First-principles data

According to SevenNet-l3i5 (machine-learned potential), La2Pt2GaGe5 (Amm2) has an incompressibility of 98 GPa.
At the HSE06 level, a neutral S vacancy (VS) in a sheet of ordered GaTe0.5S0.5 (32-atom cell) shows a computed largest spacing between adjacent energy levels near the Fermi level of 1.220 eV and a computed E_gap (HOMO-LUMO) of 1.220 eV.
At the PBEsol level, Ba3Au3Ag2 (Cmcm) shows an E_form of -0.53 eV per atom.
According to r²SCAN, Nb3V3IrAu (R3) has an average volume per atom of 15.6 Å³/atom.
According to PBEsol, Fe6Al2B (P-62m) has a D(E) averaged from about 0.4 eV below to about 0.4 eV above E_F of 0.727 states/eV per atom, an electron spin polarization in an energy window around E_F of -28.69 % and a largest single-site spin moment (m_max) of 2.218 μ_B.
At the r²SCAN level, the (100) surface of Ag3In (Pmmn) (7.1 Å film) shows a D(E) averaged from about 0.2 eV below to about 0.2 eV above E_F of 0.448 states/eV per atom.
At the HSE06 level, a neutral Sc-on-Au antisite (next to 3 Au, 12 Ni and 1 Sc) in ScNi8Au3 (R3m) (36-atom cell) (remark: doubtful: the average over energy may be far from the value at the Fermi level itself, and can even change the other way) shows a D(E) averaged from about 0.4 eV below to about 0.4 eV above E_F of 0.586 states/eV per atom.
According to optB88-vdW, InAlB4N6 (P3m1) has a computed E_gap (HOMO-LUMO) of 0.171 eV.
At the PET-OMat-S (machine-learned potential) level, CuPtNi2Al4 (C2/m) shows an average volume per atom of 13.0 Å³/atom.
At the optB86b-vdW level, Ba3Sr3SnPb2Ge3 (C2) (remark: doubtful: it includes the strain energy of another functional's geometry) shows an E_form of -0.64 eV per atom.
According to r²SCAN, a neutral P vacancy (site 4 of 4) in HfZr3P4 (P3m1) (32-atom cell) has a D(E) averaged from about 0.4 eV below to about 0.4 eV above E_F of 0.390 states/eV per atom.
At the HSE06 level, an Ag2HgSiSe4(100) slab (I-42m) (11.7 Å film) shows an ionisation energy of 6.40 eV.
According to r²SCAN, an YHf2N3(11-20) slab (P-3m1) (8.1 Å film) has a mean nearest-neighbour distance of 2.174 Å, a slab thickness d between the centres of the outermost atoms of 7.240 Å and a minimum atomic pair distance r_min of 2.064 Å.
At the r²SCAN+D4 level, Br incorporated on the Te sublattice (BrTe) (site 1 of 4) in Cd7Se3Te4 (R3m) (1 in 12) shows a ΔE_sub of 0.25 eV.
At the PBEsol level, a neutral Ag vacancy (VAg) in Ag2IrF6 (P-31m) (27-atom cell) shows a D(E) averaged from about 0.4 eV below to about 0.4 eV above E_F of 0.558 states/eV per atom, an electron spin polarization in an energy window around E_F of -63.10 %, a net magnetic moment of the simulation cell (spin only) of 4 μ_B and a largest single-site spin moment (m_max) of 0.661 μ_B.
At the r²SCAN level, B6PAs3Sb2 (P3m1) shows an a of 3.473 Å and a lattice parameter c of 17.00 Å.
At the HSE12s level, a TiRh5Ga4(110) slab (P4/mmm) (6.2 Å film) shows a D(E) averaged from about 0.2 eV below to about 0.2 eV above E_F of 0.408 states/eV per atom.
According to r²SCAN+D3(BJ), Sb incorporated on the S sublattice (SbS) (site 2 of 2) in Hf2TaS4Se2 (P-3m1) (1 in 16) has a ΔE_sub of 3.39 eV.
At the r²SCAN level, a neutral Ag vacancy (VAg) in Ca4AuAgN2 (Pm) (32-atom cell, from the pure elements) (remark: doubtful) shows a defect formation enthalpy ΔH_f of 0.22 eV.
According to HISS, Rb3ZnH5 (I4/mcm) has a computed largest spacing between adjacent energy levels near the Fermi level of 4.764 eV and a computed E_gap (HOMO-LUMO) of 4.764 eV.
According to PBE0, InGa5Sb6 (P3m1) has a computed largest spacing between adjacent energy levels near the Fermi level of 1.045 eV and a computed E_gap (HOMO-LUMO) of 1.045 eV.
According to r²SCAN, Zn25Fe2Se27 (Imm2) (close pair) has a shortest Fe···Fe pair distance d_min of 4.039 Å.
At the r²SCAN+rVV10 level, a Rb2TeBr4I2(101) slab (I4/m) (19.1 Å film) shows a computed band gap E_g of 1.93 eV.
According to r²SCAN+SOC, a neutral Ta self-interstitial (Ta_i) in Ta2AlC (R3m) (28-atom cell, from the pure elements) (remark: doubtful: it includes the strain energy of another functional's geometry) has a defect formation enthalpy ΔH_f of 2.94 eV.
At the PBEsol level, YScInAl (F-43m) shows a Poisson's ratio from the Hill-averaged bulk and shear moduli of 0.328.
At the r²SCAN level, a neutral Ti-on-Si antisite defect (TiSi) (site 3 of 3) in ordered TiSi0.75Ge0.25 (P2/m) (32-atom cell) shows a D(E) averaged from about 0.4 eV below to about 0.4 eV above E_F of 0.599 states/eV per atom.
At the rev-vdW-DF2 level, BaZnGa (Pnma) shows a D(E) averaged from about 0.4 eV below to about 0.4 eV above E_F of 0.658 states/eV per atom.
At the r²SCANh level, TlGaF6 (R-3) shows a computed largest spacing between adjacent energy levels near the Fermi level of 4.740 eV and a computed E_gap (HOMO-LUMO) of 4.740 eV.
At the PBEsol level, an YPt5Al2(100) slab (I4/mmm) (8.1 Å film) shows a D(E) averaged from about 0.2 eV below to about 0.2 eV above E_F of 0.428 states/eV per atom.
According to SCAN0, Ga incorporated on the Si sublattice (GaSi) in γ-Y2Si2O7 (1 in 8) has a computed largest spacing between adjacent energy levels near the Fermi level of 4.145 eV, a computed E_gap (HOMO-LUMO) of 3.373 eV, a net magnetic moment of the simulation cell (spin only) of 1 μ_B and a largest single-site spin moment (m_max) of 0.743 μ_B.
At the HSE06 level, B substituting for Fe (site 1 of 2) in Fe3O4 (Amm2) (1 in 18) (remark: doubtful: the cells may differ in a second way, such as a distortion that only some of them made, so their differences needn't come from the stated change) shows a D(E) averaged from about 0.4 eV below to about 0.4 eV above E_F of 0.016 states/eV per atom.
At the HSE06+D3(BJ) level, a neutral Se-on-Sn antisite in SnGeSSe3 (C2/m) (24-atom cell) shows a computed largest spacing between adjacent energy levels near the Fermi level of 0.690 eV and a computed E_gap (HOMO-LUMO) of 0.690 eV.